First-principles data

the (0001) rhombohedral Mg2TeCl2 surface (space group #166) was studied in r2SCAN+rVV10, where its semilocal electron affinity equals 2.95 eV and its semilocal ionisation energy equals 4.73 eV. Within r2SCAN+rVV10, trigonal Fe7Co2 (space group #164) is found to have a shear modulus of 105 GPa and a Young's modulus of 268 GPa. Within hybrid DFT (HSE06), triclinic Ba8Sr7MoO4(O2)14 (space group #1) is found to have a calculated least direct gap of 1.91 eV. Within DFT (r2SCAN), tetragonal HfNbSi (space group #139) is found to have a density of 9.36 g/cm³, a cohesive energy of 6.56 eV/atom and a states at Fermi level of 0.454 per eV per atom. Hg3BeSe4 (space group P-43m) was studied in hybrid DFT (HSE06), where its calculated least direct gap equals 0.89 eV and its calculated band gap with spin-orbit coupling equals 0.77 eV. Within r2SCAN+U+rVV10, Sr2MnCl6 (space group P21/c) is found to have an elongation of the equilibrium shape of 1.06, a flatness of the equilibrium shape of 1.216, a share of the equilibrium shape on its main form of face of 20 %, a mean surface energy of the equilibrium shape of 0.38 J/m², a formation energy of a 5 nm particle of -2.370 eV per atom and a sphericity of the equilibrium shape of 0.92. Within r2SCAN+U, Ca12Fe8HfZr7Si4O48 (space group P-1) is found to have a magnetic moment of 0.0 μB/atom. Within DFT (r2SCAN), rhombohedral LiHf2Al3 (space group #166) is found to have a volume of 17 Å³/atom.